Simulation summary

In the lab, Fe0.5Ni0.5 (alloy, Fm-3m) shows an ordered moment of 2.54 μB (single crystal, for Fe, 300 K, disordered, neutron scattering).
Task: estimate the DFT (PBEsol) result for tetrataenite (NiFe).
Answer: electronic density of states near the Fermi level (within about 0.2 eV) 0.620 states/eV per atom, Fermi-surface average of vF 4.495 10⁵ m/s, degree of spin polarisation around EF -34.44 % and maximum local spin moment 2.558 μ_B

Task: estimate the DFT (PBEsol) result for the (111) surface of Cu (Fm-3m) (22.6 Å film).
Answer: electronic density of states near the Fermi level (within about 0.2 eV) 0.312 states/eV per atom

Q: What does WC give for the (110) surface of B2 NiMn (Pm-3m) (8.1 Å film)?
A: The electronic density of states near the Fermi level (within about 0.2 eV) is 0.627 states/eV per atom, the degree of spin polarisation around EF is -25.02 % and the maximum local spin moment is 3.761 μ_B.

Task: estimate the DFT-LDA result for the (010) face of Ca1 Ga2 Pb2 Zr1 (Amm2, #38) (film 6.5 angstroms in thickness).
Answer: electronic density of states near the Fermi level (within about 0.2 eV) 0.569 states/eV per atom

Task: estimate the rev-vdW-DF2 result for a sheet of PbGeCTe (R3m) (3 layers).
Answer: electronic density of states near the Fermi level (within about 0.2 eV) 0.242 states/eV per atom

Task: estimate the r2SCAN meta-GGA result for rock-salt TiN (Fm-3m).
Answer: electronic density of states near the Fermi level (within about 0.2 eV) 0.409 states/eV per atom and Fermi-surface average of vF 7.266 10⁵ m/s

Task: estimate the DFT (PBEsol) result for the (112̄0) face of C2 Cr1 Ti1 (R3̄m, #166) (film 5.9 angstroms in thickness).
Answer: electronic density of states near the Fermi level (within about 0.2 eV) 0.602 states/eV per atom

Q: What does DFT-LDA give for the (110) face of Nb (film 6.9 angstroms in thickness)?
A: The electronic density of states near the Fermi level (within about 0.2 eV) is 1.270 states/eV per atom.

Q: What does r2SCAN meta-GGA give for the (101̄0) face of Ir1 Ru1 (P3̄m1, #164) (film 9.4 angstroms in thickness)?
A: The electronic density of states near the Fermi level (within about 0.2 eV) is 1.251 states/eV per atom.

Task: estimate the AM05 result for Zr4CN3 (R-3m).
Answer: electronic density of states near the Fermi level (within about 0.2 eV) 0.310 states/eV per atom

Task: estimate the DFT (PBEsol) result for C1 Ge3 (R3m, #160).
Answer: electronic density of states near the Fermi level (within about 0.2 eV) 0.153 states/eV per atom and Fermi-surface average of vF 4.446 10⁵ m/s

Q: What does DFT (PBEsol) give for the (10-10) surface of TaSiC2 (P63mc) (13.9 Å film)?
A: The electronic density of states near the Fermi level (within about 0.2 eV) is 0.313 states/eV per atom.

Task: estimate the DFT (PBEsol) result for a slab model of the (0001) surface of Ag3 Au1 (approx. thickness 7 Å, In instead of the outermost Ag) (remark: doubtful).
Answer: electronic density of states near the Fermi level (within about 0.2 eV) 0.412 states/eV per atom

Task: estimate the r2SCAN meta-GGA result for the (100) face of Al1 Cu3 (Pmmn, #59) (film 8.3 angstroms in thickness).
Answer: electronic density of states near the Fermi level (within about 0.2 eV) 0.353 states/eV per atom

Q: What does PBE+D3 give for the (112̄0) face of Al2 In1 Sb1 Sr1 (P3m1, #156) (film 9.0 angstroms in thickness) (remark: doubtful)?
A: The electronic density of states near the Fermi level (within about 0.2 eV) is 0.310 states/eV per atom.

Task: estimate the DFT (PBE) result for the (001) face of Hf2 Mo1 Pb2 Zr1 (Immm, #71) (film 7.6 angstroms in thickness).
Answer: electronic density of states near the Fermi level (within about 0.2 eV) 0.612 states/eV per atom

Task: estimate the r2SCAN meta-GGA result for the (10-10) surface of TiS (P63/mmc) (8.5 Å film).
Answer: electronic density of states near the Fermi level (within about 0.2 eV) 1.063 states/eV per atom

Task: estimate the r²SCAN+D3(BJ) result for a slab model of the (112̄0) surface of Al4 P2 S3 (approximately 8 Å thick, indexed in the ordered unit cell, with Te on the outermost S sites).
Answer: electronic density of states near the Fermi level (within about 0.2 eV) 0.385 states/eV per atom

Q: What does DFT (PBE) give for the (010) surface of Ti2AlSi3 (Amm2) (3.6 Å film)?
A: The electronic density of states near the Fermi level (within about 0.2 eV) is 0.948 states/eV per atom.

Q: What does DFT (PBEsol) give for the (11-20) surface of AgCuAl (P3m1) (4.2 Å film)?
A: The electronic density of states near the Fermi level (within about 0.2 eV) is 0.543 states/eV per atom.

Task: estimate the r2SCAN meta-GGA result for the (010) face of C1 Hf2 N2 Ti1 (Imm2, #44) (film 4.5 angstroms in thickness).
Answer: electronic density of states near the Fermi level (within about 0.2 eV) 0.457 states/eV per atom

Task: estimate the PBEsol+U result for Ba2 Cu1 O3 (Immm, #71).
Answer: electronic density of states near the Fermi level (within about 0.2 eV) 0.119 states/eV per atom

Task: estimate the DFT-LDA result for Al2 Ca1 Si2 (P3̄m1, #164).
Answer: electronic density of states near the Fermi level (within about 0.2 eV) 0.144 states/eV per atom

Task: estimate the DFT (PBE) result for the (100) face of ordered PdGe₀.₅Si₀.₅ (P2₁, #4) (film 9.8 angstroms in thickness).
Answer: electronic density of states near the Fermi level (within about 0.2 eV) 0.345 states/eV per atom